WC gives the (10-10) surface of CaMgAl [P-62m] (6.8 Å film) a work function φ of 2.2 eV.
GGA-PBEsol gives Mn substituting for Co (site 5 of 7) in Co7Ni2Cu [P3m1] (14.3% Mn) a density of states within about 0.4 eV of the Fermi energy of 1.088 states/eV per atom, a spin polarization P close to the Fermi level of -34.11 %, a total spin magnetic moment of the cell of 10.04 μ_B and a largest on-site spin moment of 1.674 μ_B.
GGA-PBEsol predicts that Rh3Cu7 [C2/m] has a density of states within about 0.2 eV of the Fermi energy of 0.951 states/eV per atom, a G_Hill of 60.18 GPa, a Young's modulus E in the Hill approximation of 164.1 GPa, a polycrystalline Poisson's ratio ν (Hill average) of 0.364, a longitudinal wave speed cL in a polycrystal of 5.212 km s⁻¹ and a vt (polycrystal) of 2.413 km s⁻¹.
AM05 gives LiSrP (11-20) [P63/mmc] (film thickness 8.7 Å) a CBM depth below vacuum of 1.7 eV.